crystal  symmetry  theory  result
HfGe2  Fddd  r2SCAN  formation energy -0.43 eV atom⁻¹
RaTiO3 (11-26) surface  P6_3/mmc  r2SCAN+rVV10  ionization potential 5.37 eV